{"formula": "amorphous TiSi2O6", "case": "one NO molecule, at one cell's lowest site, centred 2.92 Å from the nearest atom of the undisturbed glass, closest contact N to O 2.69 Å, at rest", "xc": "r²SCAN+rVV10", "remark": "a learned potential made the glass; the search can miss sites where the gas takes an electron or reacts", "highest harmonic frequency from the guest-only partial Hessian [cm-1]": 1970, "2nd highest harmonic frequency of the guest (host atoms fixed) [cm-1]": 180, "harmonic vibrational frequency of the guest's 3rd highest mode with the glass atoms frozen [cm-1]": 110, "4th highest harmonic normal-mode frequency of the gas species with the glass network fixed [cm-1]": 100, "5th highest harmonic normal-mode frequency of the gas species with the glass network fixed [cm-1]": 80, "6th highest harmonic normal-mode frequency of the gas species with the glass network fixed [cm-1]": 50}